| Compound | Case | Functional | Remark | Result |
|---|---|---|---|---|
| amorphous indium-gallium oxide (1:5 In:Ga) | Ga atom (with a share of the trapped electrons; neighbours O at 1.92, 1.93, 2.00 and 2.15 Å; nearest metal Ga at 2.44 Å; 1.85 Å from the defect) at an O vacancy (charge 0; the missing O was bonded to 3 Ga; nearest metals Ga at 1.5 Å, Ga at 1.8 Å, Ga at 2.1 Å, Ga at 3.2 Å and Ga at 3.5 Å) | LAK on r2SCAN geometries | such values missed their lab check; a learned potential made the glass; the sign means little, as η is near 1 | ⁷¹Ga quadrupole coupling constant (C_Q) -27.3 MHz; asymmetry η_Q of the quadrupole coupling tensor 0.87 |
| amorphous In-Ga-Zn-O (In:Ga:Zn = 1:4:1) | Ga atom (bonded to 4 O at 1.82 to 1.90 Å), pristine, quenched model 2 | HSE06 on r2SCAN geometries | such values missed their lab check; a learned potential made the glass | ⁷¹Ga quadrupole coupling constant (C_Q) 16.1 MHz |
| amorphous InGaZnO4 | Ga atom (bonded to 4 O; to 5 O without the defect; 2.70 Å from the defect) at an O vacancy holding two H (charge +2; as one H on metal and a hydroxyl; the missing O was bonded to 1 Ga and 3 Zn; nearest metals Zn at 1.8 Å, Zn at 1.9 Å, Zn at 2.7 Å, Ga at 3.1 Å and In at 3.4 Å) | r2SCAN | such values missed their lab check; a learned potential made the glass | ⁷¹Ga quadrupole coupling constant (C_Q) -19.2 MHz; asymmetry η_Q of the quadrupole coupling tensor 0.67 |
| amorphous In-Ga-Zn oxide (In:Ga:Zn = 2:3:1) | Ga atom (bonded to 5 O; 2.59 Å from the defect) at interstitial H (charge +1; as a hydroxyl; nearest metals Ga at 2.6 Å, Zn at 2.6 Å, Ga at 2.6 Å, Ga at 2.9 Å and Ga at 3.3 Å) | r2SCAN | such values missed their lab check; a learned potential made the glass | ⁷¹Ga quadrupole coupling constant (C_Q) -14.2 MHz; asymmetry η_Q of the quadrupole coupling tensor 0.76 |
| amorphous In-Ga-Zn-O (In:Ga:Zn = 1:3:2) | Ga atom (bonded to 5 O at 1.85 to 2.10 Å), pristine, quenched model 4 | HSE06 on r2SCAN geometries | such values missed their lab check; a learned potential made the glass | ⁷¹Ga quadrupole coupling constant (C_Q) -17.5 MHz |
| amorphous In-Ga-Zn oxide (In:Ga:Zn = 3:1:1) | Ga atom (bonded to 4 O; 2.57 Å from the defect) at interstitial H (charge +1; as a hydroxyl; nearest metals In at 2.5 Å, Ga at 2.6 Å, In at 2.7 Å, In at 2.7 Å and In at 2.8 Å) | LAK on r2SCAN geometries | such values missed their lab check; a learned potential made the glass | ⁷¹Ga quadrupole coupling constant (C_Q) -12.2 MHz |
| amorphous Ga2O3 | Ga atom (bonded to 5 O at 1.84 to 2.02 Å), defect-free, quenched sample 1 | LAK on r2SCAN geometries | such values missed their lab check; a learned potential made the glass | ⁷¹Ga quadrupole coupling constant (C_Q) -20.4 MHz |
| amorphous In-Ga-Zn-O (In:Ga:Zn = 4:2:3) | Ga atom (bonded to 5 O; 3.56 Å from the defect) at an O vacancy holding one H (charge +1; as H on metal; the missing O was bonded to 1 In, 1 Ga and 1 Zn; nearest metals Ga at 1.9 Å, Zn at 2.3 Å, In at 2.6 Å, Zn at 3.0 Å and In at 3.5 Å) | HSE06 on r2SCAN geometries | such values missed their lab check; a learned potential made the glass | ⁷¹Ga quadrupole coupling constant (C_Q) 19.7 MHz |
| amorphous gallium-zinc oxide (1:1 Ga:Zn) | Ga atom (with a share of the trapped electrons; neighbours O at 1.89, 2.01 and 2.05 Å; nearest metal Zn at 2.41 Å; 2.92 Å from the defect) at interstitial H (charge -1; as a hydroxyl; nearest metals Ga at 2.4 Å, Zn at 2.4 Å, Ga at 2.7 Å, Ga at 2.8 Å and Ga at 2.8 Å) | HSE06 on r2SCAN geometries | such values missed their lab check; a learned potential made the glass; metals trap two of the electrons, and in HSE06 such forms are almost never as stable as charge +1; includes a lasting rearrangement of the glass | ⁷¹Ga quadrupole coupling constant (C_Q) -40.2 MHz; asymmetry η_Q of the quadrupole coupling tensor 0.36 |
| amorphous In-Ga-Zn oxide (In:Ga:Zn = 1:1:4) | Ga atom (bonded to 4 O; 2.44 Å from the defect) at interstitial H (charge -1; as a hydroxyl; nearest metals Ga at 2.4 Å, Zn at 2.5 Å, Zn at 2.6 Å, Ga at 2.8 Å and Ga at 3.0 Å) | HSE06 on r2SCAN geometries | such values missed their lab check; a learned potential made the glass; it may ionize in a larger cell; metals trap two of the electrons, and in HSE06 such forms are almost never as stable as charge +1; the sign means little, as η is near 1 | ⁷¹Ga quadrupole coupling constant (C_Q) 25.3 MHz |
| amorphous In-Ga-Zn-O (In:Ga:Zn = 2:2:1) | Ga atom (bonded to 5 O at 1.88 to 2.05 Å), pristine, quenched model 1 | LAK on r2SCAN geometries | such values missed their lab check; a learned potential made the glass; the sign means little, as η is near 1 | ⁷¹Ga quadrupole coupling constant (C_Q) -25.3 MHz |
| amorphous In-Ga-Zn-O (In:Ga:Zn = 2:1:1) | Ga atom (bonded to 4 O at 1.81 to 1.88 Å), pristine, quenched model 1 | r2SCAN | such values missed their lab check; a learned potential made the glass | ⁷¹Ga quadrupole coupling constant (C_Q) 11.4 MHz; asymmetry η_Q of the quadrupole coupling tensor 0.78 |